Task: estimate the SevenNet-0 (machine-learned potential) result for KLi2SbS4 (space group I-42m).
Answer: shear modulus (Hill average) 9.67 GPa, Young's modulus (Hill average) 25.12 GPa, elastic constant C11 39.14 GPa, elastic constant C12 18.88 GPa, elastic constant C13 14.70 GPa and elastic constant C33 22.61 GPa

Q: What does PET-MAD-S 1.6 (machine-learned potential) give for tetragonal BaWS$_{4}$ (space group I4$_{1}$/amd)?
A: The shear modulus (Hill average) is 9.26 GPa, the Young's modulus (Hill average) is 24.93 GPa, the elastic constant C11 is 50.01 GPa, the elastic constant C12 is 6.79 GPa, the elastic constant C13 is 15.73 GPa and the elastic constant C33 is 75.30 GPa.

Task: estimate the PET-OMAD-S (machine-learned potential) result for tetragonal ordered SrBr$_{1.5}$Cl$_{0.5}$ (space group P$\bar{4}$m2).
Answer: shear modulus (Hill average) 9.94 GPa, Young's modulus (Hill average) 27.02 GPa, highest zone-centre vibration of the computed cell 145.4 cm⁻¹, energy of mixing from SrCl2 and SrBr2 in the Fm-3m structure 10.62 meV/atom, Poisson's ratio (Hill average) 0.359 and longitudinal speed of sound in a polycrystal 3.367 km/s

Task: estimate the MACE-MPA-0 (machine-learned potential) result for SrHfPd2 (space group P4/mmm).
Answer: shear modulus (Hill average) 32.71 GPa, Young's modulus (Hill average) 84.26 GPa, elastic constant C11 119.9 GPa, elastic constant C12 52.19 GPa, elastic constant C13 33.31 GPa and elastic constant C33 119.7 GPa

Task: estimate the PBEsol result for monoclinic In$_{2}$Ga$_{2}$SbAs$_{3}$ (space group Cm).
Answer: shear modulus (Hill average) 30.35 GPa, Young's modulus (Hill average) 77.31 GPa, highest zone-centre vibration of the computed cell 251.0 cm⁻¹, Poisson's ratio (Hill average) 0.274, Vickers hardness (empirical estimate) 4.582 GPa and longitudinal speed of sound in a polycrystal 4.189 km/s

Task: estimate the MACE-MPA-0 (machine-learned potential) result for cubic Ba$_{2}$SnSbO$_{6}$ (space group Fm$\bar{3}$m).
Answer: shear modulus (Hill average) 78.27 GPa, Young's modulus (Hill average) 191.9 GPa, elastic constant C11 223.5 GPa, elastic constant C12 63.49 GPa, elastic constant C44 77.13 GPa and Poisson's ratio (Hill average) 0.226

Q: What does PET-OMAD-S (machine-learned potential) give for rhombohedral Cd$_{3}$MgS$_{2}$Te$_{2}$ (space group R3m)?
A: The shear modulus (Hill average) is 13.85 GPa, the Young's modulus (Hill average) is 37.80 GPa, the elastic constant C11 is 69.43 GPa, the elastic constant C12 is 35.98 GPa, the elastic constant C13 is 31.93 GPa and the elastic constant C33 is 79.48 GPa.

Task: estimate the PET-OMat-S+D3(BJ) (machine-learned potential) result for Ti3PtS4Se2Te2 (space group P1).
Answer: shear modulus (Hill average) 25.56 GPa, Young's modulus (Hill average) 63.27 GPa and Poisson's ratio (Hill average) 0.238

Q: What does EAM (force field) give for Ta5W2 (space group R-3m)?
A: The shear modulus (Hill average) is 87.18 GPa, the Young's modulus (Hill average) is 230.9 GPa, the elastic constant C11 is 346.9 GPa, the elastic constant C12 is 163.9 GPa, the elastic constant C13 is 148.8 GPa and the elastic constant C33 is 356.5 GPa.

Q: What does PET-OMat-S (machine-learned potential) give for SrCaPb2TeSe2S (space group Pm)?
A: The shear modulus (Hill average) is 24.22 GPa, the Young's modulus (Hill average) is 60.98 GPa, the highest zone-centre vibration of the computed cell is 193.3 cm⁻¹, the energy of mixing from SrCaPb2TeS3 and SrCaPb2TeSe3 in the Pm structure is -11.60 meV/atom, the Poisson's ratio (Hill average) is 0.259 and the longitudinal speed of sound in a polycrystal is 3.560 km/s.

Q: What does LDA give for cubic Ba$_{3}$SnTe$_{4}$ (space group Pm$\bar{3}$m)?
A: The shear modulus (Hill average) is 18.21 GPa, the Young's modulus (Hill average) is 46.97 GPa, the highest zone-centre vibration of the computed cell is 124.9 cm⁻¹, the Poisson's ratio (Hill average) is 0.290, the longitudinal speed of sound in a polycrystal is 3.311 km/s and the transverse speed of sound in a polycrystal is 1.802 km/s.

Task: estimate the PET-OMat-S (machine-learned potential) result for Nb3Ru2Mo (space group Amm2).
Answer: shear modulus (Hill average) 76.68 GPa, Young's modulus (Hill average) 205.0 GPa, Poisson's ratio (Hill average) 0.337, longitudinal speed of sound in a polycrystal 5.655 km/s, transverse speed of sound in a polycrystal 2.804 km/s and elastic Debye temperature 369.0 K

Task: estimate the PET-MAD-S 1.6 (machine-learned potential) result for Ag2PbGeS2Se2 (space group C2).
Answer: shear modulus (Hill average) 12.07 GPa, Young's modulus (Hill average) 32.33 GPa, Poisson's ratio (Hill average) 0.339, longitudinal speed of sound in a polycrystal 2.860 km/s, transverse speed of sound in a polycrystal 1.410 km/s and elastic Debye temperature 162.2 K

Q: What does SevenNet-0 (machine-learned potential) give for CoIr3Sb4Se4 (space group R3)?
A: The shear modulus (Hill average) is 35.31 GPa, the Young's modulus (Hill average) is 95.99 GPa, the elastic constant C11 is 163.3 GPa, the elastic constant C12 is 94.23 GPa, the elastic constant C13 is 89.63 GPa and the elastic constant C33 is 151.6 GPa.

Q: What does PET-OMAD-S (machine-learned potential) give for orthorhombic SiSSe (space group I2$_{1}$2$_{1}$2$_{1}$)?
A: The shear modulus (Hill average) is 18.03 GPa, the Young's modulus (Hill average) is 43.46 GPa, the Poisson's ratio (Hill average) is 0.205, the longitudinal speed of sound in a polycrystal is 3.861 km/s, the transverse speed of sound in a polycrystal is 2.351 km/s and the elastic Debye temperature is 269.5 K.

Task: estimate the MACE-MPA-0 (machine-learned potential) result for monoclinic PdCuO$_{2}$ (space group C2/m).
Answer: shear modulus (Hill average) 25.45 GPa, Young's modulus (Hill average) 68.25 GPa, Poisson's ratio (Hill average) 0.341, longitudinal speed of sound in a polycrystal 4.131 km/s, transverse speed of sound in a polycrystal 2.030 km/s and elastic Debye temperature 284.5 K

Q: What does MACE-MPA-0 (machine-learned potential) give for monoclinic TaNi$_{5}$ (space group C2/m)?
A: The shear modulus (Hill average) is 84.42 GPa, the Young's modulus (Hill average) is 223.2 GPa, the Poisson's ratio (Hill average) is 0.322, the longitudinal speed of sound in a polycrystal is 5.413 km/s, the transverse speed of sound in a polycrystal is 2.772 km/s and the elastic Debye temperature is 404.4 K.

Task: estimate the PET-OMat-S (machine-learned potential) result for NbNiRhAl3 (space group I4/mmm).
Answer: shear modulus (Hill average) 65.60 GPa, Young's modulus (Hill average) 173.1 GPa, highest zone-centre vibration of the computed cell 347.1 cm⁻¹, energy of mixing from NbNi2Al3 and NbRh2Al3 in the P4/mmm structure 23.71 meV/atom, Poisson's ratio (Hill average) 0.319 and longitudinal speed of sound in a polycrystal 6.145 km/s

Q: What does EAM (force field) give for tetragonal MgTi$_{2}$Pd$_{3}$ (space group P4/mmm) (remark: doubtful: it relaxed to a cell whose proportions differ from the given one's by over 8%)?
A: The shear modulus (Hill average) is 30.66 GPa, the Young's modulus (Hill average) is 84.06 GPa, the elastic constant C11 is 159.9 GPa, the elastic constant C12 is 60.40 GPa, the elastic constant C13 is 100.7 GPa and the elastic constant C33 is 135.9 GPa.

Q: What does PET-OMat-S (machine-learned potential) give for tetragonal LaRh$_{2}$In$_{2}$B (space group P4/mmm)?
A: The shear modulus (Hill average) is 45.57 GPa, the Young's modulus (Hill average) is 119.5 GPa, the elastic constant C11 is 207.8 GPa, the elastic constant C12 is 67.09 GPa, the elastic constant C13 is 67.99 GPa and the elastic constant C33 is 140.8 GPa.

Q: What does PET-OMat-S (machine-learned potential) give for tetragonal Y$_{4}$Ir$_{2}$AgAuC$_{2}$ (space group I4/mmm)?
A: The shear modulus (Hill average) is 55.20 GPa, the Young's modulus (Hill average) is 142.7 GPa, the highest zone-centre vibration of the computed cell is 944.3 cm⁻¹, the Poisson's ratio (Hill average) is 0.293, the longitudinal speed of sound in a polycrystal is 4.546 km/s and the transverse speed of sound in a polycrystal is 2.461 km/s.

Q: What does PBEsol give for rhombohedral ordered HgSe$_{0.4}$Te$_{0.6}$ (space group R3m)?
A: The shear modulus (Hill average) is 13.88 GPa, the Young's modulus (Hill average) is 37.73 GPa, the elastic constant C11 is 67.93 GPa, the elastic constant C12 is 35.33 GPa, the elastic constant C13 is 30.85 GPa and the elastic constant C33 is 72.55 GPa.

Q: What does PBEsol give for CuAgHgGeS3Te (space group P1)?
A: The shear modulus (Hill average) is 19.87 GPa, the Young's modulus (Hill average) is 53.67 GPa, the highest zone-centre vibration of the computed cell is 350.8 cm⁻¹, the energy of mixing from Ag2HgGeS3Te and Cu2HgGeS3Te in the Cm structure is -0.951 meV/atom, the Poisson's ratio (Hill average) is 0.350 and the longitudinal speed of sound in a polycrystal is 3.763 km/s.

Task: estimate the PET-OMAD-S (machine-learned potential) result for cubic Y$_{3}$NiAl$_{4}$ (space group Im$\bar{3}$m).
Answer: shear modulus (Hill average) 30.08 GPa, Young's modulus (Hill average) 78.82 GPa, highest zone-centre vibration of the computed cell 314.5 cm⁻¹ and Poisson's ratio (Hill average) 0.310